Simulation summary

According to r²SCAN, Nb2Fe3Zn (P63/mmc, No. 194) has a shortest Fe–Fe bond length of 2.37 Å, a shortest Fe–Zn distance of 2.48 Å and a shortest Nb–Zn distance of 2.85 Å. According to r²SCAN, Ca2La3Ge3 (P63/mcm) has a shortest La–Ge distance of 3.04 Å and a shortest Ca–Ge distance of 3.28 Å. At the r²SCAN level, HfCoSn (F-43m, No. 216) shows a shortest Co–Sn distance of 2.65 Å and a shortest Hf–Co distance of 2.65 Å. At the r²SCAN level, La6CoIn2N (P-1, No. 2) shows a shortest La–N distance of 2.50 Å, a shortest La–Co distance of 2.57 Å and a shortest La–In distance of 3.47 Å. At the r²SCAN level, La3RhAuO (P21/m) shows a shortest La–O distance of 2.38 Å, a shortest La–Rh distance of 2.84 Å and a shortest La–Au distance of 3.16 Å. According to r²SCAN, La2PtAu (P21/m, No. 11) has a shortest La–Pt distance of 3.03 Å and a shortest Pt–Au distance of 3.13 Å. According to r2SCAN+U, Li2CrTiO4 (Pnma, No. 62) has a shortest Cr–O distance of 1.98 Å, a shortest Ti–O distance of 2.01 Å and a shortest Li–O distance of 2.09 Å. At the r²SCAN level, La3Pd4Si2 (C2/m, No. 12) shows a shortest Pd–Si distance of 2.43 Å and a shortest La–Pd distance of 3.01 Å. At the r²SCAN level, La2CuSn3 (Cm) shows a shortest Cu–Sn distance of 2.63 Å and a shortest La–Sn distance of 3.25 Å. At the r²SCAN level, MgNb3Fe8 (R3m) shows a shortest Fe–Fe bond length of 2.42 Å, a shortest Nb–Fe distance of 2.84 Å and a shortest Mg–Fe distance of 2.85 Å. According to r2SCAN+rVV10, Cs2Au2ZrTe4 (C222, No. 21) has a shortest Zr–Te distance of 2.77 Å, a shortest Au–Te distance of 2.78 Å and a shortest Cs–Te distance of 3.88 Å. At the r2SCAN+rVV10 level, Rb2MgP2Se6 (P21/c, No. 14) shows a shortest P–Se distance of 2.18 Å, a shortest Mg–Se distance of 2.74 Å and a shortest Rb–Se distance of 3.46 Å. According to r²SCAN, Sc4Co2CuGa (R-3m, No. 166) has a shortest Sc–Cu distance of 2.75 Å, a shortest Sc–Co distance of 2.77 Å and a shortest Sc–Ga distance of 2.81 Å. At the r²SCAN level, Na2PuSe2S (C2/m, No. 12) shows a shortest Pu–S distance of 2.71 Å, a shortest Pu–Se distance of 2.82 Å, a shortest Na–S distance of 2.89 Å and a shortest Na–Se distance of 2.98 Å. According to r2SCAN+U+rVV10, KCaMnBr6 (P-31c, No. 163) has a shortest Mn–Br distance of 2.60 Å, a shortest Ca–Br distance of 2.87 Å and a shortest K–Br distance of 3.22 Å. At the r²SCAN level, Cs2RbHoF6 (P21/c, No. 14) shows a shortest Ho–F distance of 2.16 Å, a shortest Rb–F distance of 2.72 Å and a shortest Cs–F distance of 3.01 Å.